First-principles data

According to GGA-PBE, In2AlGaO6 [R3] has a ΔH_f of -1.92 eV/atom.